Simulation summary

Calculations on a (110)-oriented surface of Ca₂PtPd in Fm-3m (9.7 Å thick) with HSEsol yield a workfunction of 3.07 eV.
Calculations on a (110)-oriented surface of HfPd₂Au in P4/mmm (12.1 Å thick) with BLYP yield a workfunction of 4.26 eV.
With DFT-HSE06, we obtain for a (11-20)-oriented surface of LaAuAs in P6₃/mmc (6.6 Å thick) (remark: doubtful: it includes the strain energy of another functional's geometry) a surface energy per unit area of 0.85 J m-2.
Calculations on an isolated sheet of InGeTe₃ with DFT-HSE06 yield a theoretical largest spacing between adjacent energy levels near the Fermi level of 1.618 eV and a theoretical ε(lowest unoccupied) − ε(highest occupied) of 1.618 eV.
With DFT-r2SCAN, we obtain for Ru₃Co₄Cu in Cm a magnetic moment per atom of 0.94 μ_B/atom.
Calculations on Nb2TiVS6O2 in C2/m with DFT-HSE06 (remark: doubtful: it includes the strain energy of another functional's geometry) yield a formation energy per atom of -1.44 eV/atom.
Calculations on a neutral Li interstitial in LiInP2O7 in P21 (44-atom cell, from the pure elements) with optB88-vdW (remark: doubtful: it includes the strain energy of another functional's geometry) yield an E_form of -0.94 eV.
Calculations on the (001) surface of Au8In2Ge in Immm (11.8 Å film) with DFT-r2SCAN yield a theoretical band gap of 0.00 eV.
With DFT-r2SCAN, we obtain for Nb₃SnC in Cmcm a lattice constant a of 3.307 Å, a cell length b of 11.44 Å, a lattice parameter c of 8.622 Å, a mass density of 8.337 g/cm^3, an average nearest-neighbour interatomic distance of 2.330 Å and an average distance from Sn to its 8 nearest neighbors of 2.888 Å.
Calculations on a (100)-oriented surface of HfZrSn in P4/nmm (10.2 Å thick) with N12 yield a DOS near EF (about ±0.2 eV) of 1.222 states/eV per atom.
Calculations on a neutral copper vacancy (V(Cu)) in Pt₂CuIn in I4/mmm (32-atom supercell, referenced to the pure elements) with DFT-r2SCAN yield an E_form of 0.67 eV.
With HSEsol, we obtain for sodium incorporated on the calcium sublattice (Na(Ca)) in pyrochlore calcium pyroniobate (substituted fraction x = 1/8) a theoretical largest spacing between adjacent energy levels near the Fermi level of 2.256 eV, a theoretical ε(lowest unoccupied) − ε(highest occupied) of 1.047 eV, a total magnetization of the cell of 1 μ_B and a maximum site-projected spin moment of 0.462 μ_B. As measured, undoped Ca2Nb2O7 (phase not stated) has a band gap of 4.3 eV (powder).
Calculations on TaMo₃Se₇Cl in P1 (middle impurity pair) with optB88-vdW yield a DOS near EF (about ±0.4 eV) of 0.501 states/eV per atom.
Calculations on a (100)-oriented surface of MoAl in P4/nmm (4.8 Å thick) with PET-OMAD-S (machine-learned potential) yield a surface energy per unit area of 2.72 J m-2.
With DFT-HSE06, we obtain for the (100) surface of BaZnTiSe4 in P4/nbm (12.2 Å film) a theoretical Eg (direct) of 2.798 eV.
With SCAN+rVV10, we obtain for Ti₆Ag₅Au₃ in Amm2 (remark: doubtful: it includes the strain energy of another functional's geometry) a formation energy per atom of -0.30 eV/atom.